Simulation summary

r2SCAN+rVV10 predicts that the band of the Si-O stretch of OH bonded to Si (mixed with the motion of the slab's own bonds; the higher in wavenumber of 2 such; one mode per cell) at the reacting site before the step O-H* + O-Si(nPr)Cl2* → (O)2Si(nPr)Cl* + HCl (earlier: Si(nPr)Cl3 binds at O-H and loses Cl as HCl) on amorphous SiO2 with 4.1 OH per nm² (1.5 nm² cell) (remark: one small patch, and a learned potential made the glass) has a mean length of the stretching bonds of 1.612 Å, a Cartesian force constant between the bond's two atoms (along the bond) of 29.3 eV/Å² and a share of the named motion in the band of 68 %.